r²SCAN predicts that LuBi(BO3)2 (Pmn21) has a density ρ of 7.56 g/cm^3 and a cohesive energy per atom of 6.18 eV per atom.